First-principles data

* La5Sn3O [Fmmm, #69]: r²SCAN DOS within ~0.4 eV of E_F 0.725 states/eV per atom
* ZnCdHg8S4Se6 [C222]: r²SCAN cell volume per atom 27.3 Å3/atom
* CsLiCl2 [P4/nmm, #129], (001) facet, slab thickness = 9.4 Å: PBEsol+D3 ionisation energy 5.95 eV
* AcMnOTe2 [C2/m, #12], neutral interstitial Ar atom (Ar(i)), supercell size: 30 atoms: GGA-PBEsol (remark: not the ground state) DOS within ~0.4 eV of E_F 0.378 states/eV per atom, spin polarization around the Fermi energy -5.65 %, total magnetic moment per cell 23.93 μB, maximum local spin moment 3.815 μB
* MoRu4Ni3 [Pmm2, #25], substitutional Co impurity at the Ru site (CoRu) (next to 4 Mo, 4 Ni and 4 Ru), on 1 of 16 sublattice sites: rev-vdW-DF2 (remark: doubtful: it includes the strain energy of another functional's geometry) ΔE_sub 0.05 eV
* MgCdSe2 [P-4m2, #115], substitutional P impurity at the Se site (PSe), on 1 of 16 sublattice sites: r²SCAN total magnetic moment per cell 1 μB, maximum local spin moment 0.295 μB
* Bi2InS4I [C2/m], (010) surface, 9.8 Å film: r²SCAN E_vac − E_CBM 4.12 eV
* Ta3Pt4 [I4/mmm, #139], (110) facet, slab thickness = 9.5 Å: optPBE-vdW (remark: doubtful: it includes the strain energy of another functional's geometry) surface energy γ 1.96 J/m^2
* SrAgIn2Sn [I4mm, #107]: r²SCAN lowest optical-branch frequency at the BZ center (negative for an imaginary mode) 48.68 1/cm
* KReBr6 [R-3, #148], substitutional Ru impurity at the Re site (RuRe), on 1 of 4 sublattice sites: SCAN+rVV10 (remark: doubtful) DOS within ~0.4 eV of E_F 0.396 states/eV per atom, total magnetic moment per cell 8.962 μB, maximum local spin moment 1.938 μB
* 1:2 ordered perovskite Ba3CaTa2O9, substitutional W impurity at the Ta site (WTa), on 1 of 6 sublattice sites: B1WC calculated largest gap near E_F 3.092 eV, calculated highest occupied to lowest unoccupied eigenvalue gap 1.233 eV, total magnetic moment per cell 1 μB, maximum local spin moment 0.646 μB
* Zr2Pt3Se10 [P-3m1], neutral Se-on-Pt antisite (site 2 of 2), 45-atom cell: r2SCAN+D3(BJ) DOS within ~0.4 eV of E_F 0.155 states/eV per atom
* Cs2TeI4 [I4/mmm, #139], substitutional Sb impurity at the Te site (SbTe), on 1 of 4 sublattice sites: PET-OMat-S (machine-learned potential) ΔE_sub 0.12 eV
* Nb3MoRu2, slab cut parallel to the (010) plane, t_film ≈ 13 Å, surface ∥ parent {110}_cubic, outermost Ru → Ni: HISS calculated E_g 0.00 eV
* Mg3Y3RhPd2 [P-62m, #189], (10-10) facet, slab thickness = 6.3 Å: PBEsol+DMFT largest long-lived d-shell local moment in the paramagnetic state 0.023 μB, maximum short-time (τ = 0) d-shell moment 1.025 μB, quasiparticle mass renormalisation 1.011
* CsYSnCl6 [P312], Se substituting for Cl, 16.7% Se: HSE06 calculated largest gap near E_F 2.783 eV, calculated highest occupied to lowest unoccupied eigenvalue gap 0.807 eV, total magnetic moment per cell 1 μB, maximum local spin moment 0.252 μB
* InVCGe [R3m, #160], 2D slab, N = 4 layers: LDA (remark: doubtful) work function Φ 4.15 eV
* CoNi [P-6m2, #187]: PET-OMat-S (machine-learned potential) cell volume per atom 10.8 Å3/atom
* Ta3Nb2W5 [P2/m, #10], (110) facet, slab thickness = 9.5 Å: r2SCAN+SOC (remark: doubtful) DOS within ~0.2 eV of E_F 0.776 states/eV per atom
* BaMgB2O5 [C2, #5], substitutional Rb impurity at the Ba site (RbBa), on 1 of 6 sublattice sites: PET-OMat-S (machine-learned potential) ΔE_sub 3.36 eV
* ZrPdNiSn [F-43m, #216], (110) facet, slab thickness = 4.5 Å: HSE06 DOS within ~0.2 eV of E_F 0.496 states/eV per atom
* BaHfSe3 [Cmcm, #63], (001) facet, slab thickness = 10.4 Å: BEEF-vdW E_vac − E_CBM 3.66 eV
* Y5Rh2Pt [Fmmm, #69], neutral Rh vacancy defect (VRh), pure-element reservoirs, 32-atom supercell: rev-vdW-DF2 (remark: doubtful: it includes the strain energy of another functional's geometry) energy of formation 2.48 eV
* YNiAl5 [P4/mmm], Hf substituting for Y, 1 in 4: optB86b-vdW (remark: doubtful: it includes the strain energy of another functional's geometry) ΔE_sub 0.35 eV